When BaSbO2I (Cmcm) is calculated with r²SCAN+rVV10, the formation energy is -2.11 eV per atom.